normal Si-Si bond close to the Si(001)/SiO₂ interface in model 3, 1.5 Å into Si from interface 1, site bonded to 1 O and 3 Si by HISS (remark: one site in one model; shallow levels aren't counted) -> stable charge q for E_V ≤ E_F ≤ E_C of Si 0.00 e
amorphous indium gallium zinc oxide with an atomic ratio of In:Ga:Zn = 4:2:3, Zn atom (bonded to 4 O at 1.87 to 2.05 Å), quenched structure 2, no defects by r2SCAN (remark: such values missed their lab check; a learned potential made the glass) -> nuclear quadrupole coupling constant C_Q of ⁶⁷Zn 21.9 MHz, η (EFG) 0.67
the gas-phase dissociative ionization e⁻ + Hf(OH) → Hf + OH⁺ + 2 e⁻ by CCSD(T)//ωB97X-D3(BJ) (remark: not checked against measurements; an atom's spin-orbit lowering may be too small) -> thermodynamic energy threshold E_thr at 0 K 18.66 eV
cubic ordered In₀.₇₅Al₀.₂₅As [P4̄3m], N in an interstitial position, ordered alloy by r2SCAN+rVV10 with HSE06 band edges + a polaron self-interaction correction (remark: a lower state may be missing; spin-orbit coupling matters here, and is left out; may be too deep; a charge may not be stable) -> (0/1-) thermodynamic transition level above the valence band edge 0.99 eV, (0/1-) thermodynamic transition level below the conduction band edge 0.04 eV
zeta-Nb₂O₅, Si on the O site, at the 8f Wyckoff position with 2 Nb nearest neighbors averaging 1.94 Å, under the most favorable growth conditions for the defect, Δμ_Si = -2.67 eV and Δμ_O = -3.19 eV with respect to the pure elements by r2SCAN with HSE06 band edges (remark: not checked against measurements) -> formation energy E_f of the defect with charge +4 for a Fermi level at the top of the valence band -9.62 eV
4H-SiC [P63mc], Si on C's site next to a vacancy of C, 4H polytype, charge -1, spin 1/2, on the quasi-cubic site of C and the quasi-cubic site of C, about C1 symmetry, nucleus: C with 4 Si at 1.86 to 1.90 Å, 4.79 Å from the atom with the most spin by DD-PBE0 on HSE06 geometries -> isotropic ¹³C hyperfine coupling constant 12.0 MHz, anisotropic ¹³C HFC A_aniso (A∥ = A_iso + 2A_aniso) 1.91 MHz, Voronoi spin population of the atom 0.018 electrons
amorphous indium gallium zinc oxide with an atomic ratio of In:Ga:Zn = 5:1:6, O atom (bonded to 1 In and 3 Zn; 4.00 Å from the defect) at interstitial H (charge -1; as a hydroxyl; nearest metals In at 2.5 Å, In at 2.6 Å, Zn at 2.6 Å, Zn at 2.7 Å and In at 2.9 Å) by r2SCAN (remark: such values missed their lab check; a learned potential made the glass; it may ionize in a larger cell; metals trap two of the electrons, and in HSE06 such forms are almost never as stable as charge +1; includes a lasting rearrangement of the glass) -> electric quadrupole coupling constant C_Q of the O-17 nucleus -2.50 MHz, η (EFG) 0.45
orthorhombic YSi [Cmcm], single Y self-diffusion hop by the vacancy mechanism, migration path of 3.69 Å, initial-to-final site vector (-0.5, -0.22, -0.5) in crystal coordinates by PBEsol + a wind-force scattering model (remark: the same calculation in r2SCAN missed its lab check; its sign is often wrong in transition metals) -> electron-wind coefficient K = Z*_wind ρ for current along the jump (negative for a push along the electron flow) -173 uOhm cm
bare Co(0001) slab, reaction Hf(NMe2)4 → Hf(NMe2)3* + NMe2* (Hf(NMe2)4 = tetrakis(dimethylamido)hafnium) at a full inhibitor layer of bis(dimethylamino)dimethylsilane (bound by SiMe2(NMe2)2 → SiC6H17N2* + ½ H2; 0.7 per nm²), lateral cell area 1.47 nm², under 10 Pa of gas by transition-state theory on rev-vdW-DF2//r2SCAN+rVV10 (remark: not checked against measurements; an unconfirmed saddle; the inhibitors move aside, over an unknown barrier; the product can fall back, so it assumes a further step that takes 1 s; with estimated vibrations) -> log10 of the site-normalised net rate (s⁻¹) at 150 °C, parallel reactions not considered 3.5, log10 of the site-normalised net rate (s⁻¹) at 250 °C, parallel reactions not considered -0.5, log10 of the site-normalised net rate (s⁻¹) at 350 °C, parallel reactions not considered -3.3
OH-terminated amorphous SiO₂ (4.1 OH nm⁻²), reaction [C2H3O2]* + Ru(acac)2(CO)2 → [C2H3O2]Ru(acac)2(CO)* + CO (Ru(acac)2(CO)2 = bis(acetylacetonato)dicarbonylruthenium) at a full inhibitor layer of acetic acid (bound by AcOH + OH* → C2H3O2* + H2O; 3.4 per nm²), less one molecule per cell,, lateral cell area: 1.45 nm² by HSE06-D3(BJ)//r2SCAN+rVV10 (remark: not checked against measurements; one patch of a glass that a learned potential made; the slab has a lower form) -> reaction energy to the adsorbed products, relative to the separated reactants 0.25 eV
Be + Cd system (two neutral atoms in free space), for the lowest-energy unrestricted determinant found by scalar-relativistic r2SCAN -> net unpaired electron count at an internuclear distance of 0.125 Å 2, net unpaired electron count at an internuclear distance of 0.15 Å 2, net unpaired electron count at an internuclear distance of 0.2 Å 2, net unpaired electron count at an internuclear distance of 0.25 Å 2, net unpaired electron count at an internuclear distance of 0.3 Å 2, net unpaired electron count at an internuclear distance of 0.35 Å 2
low-density a-InGaZnO₄ (ρ = 4.75 g/cm³), Ga atom (bonded to 4 O at 1.81 to 1.97 Å), quenched structure 7, no defects by r2SCAN with semicore states (remark: such values missed their lab check; a learned potential made the glass) -> ⁷¹Ga QCC (C_Q) 52.7 MHz